DFT results

Compound	Case	Method	r_Ru–Cl (bond cleaved in the reaction) [Å]	Mayer bond order of the reaction's scissile Ru–Cl bond	r_H–N (bond cleaved in the reaction) [Å]	Mayer bond order of the reaction's scissile H–N bond	r(Ru–N) for the bond made in the reaction [Å]	Ruthenium-nitrogen bond order from Mayer analysis for the bond that the reaction forms
pre-reaction complex of the gas-phase protolysis RuCl4 + N2H4 → Ru(NH2NH)Cl3 + HCl	in the singlet electronic state	ωB97X-D3(BJ)	2.20	1.02	1.02	0.98	2.15	0.56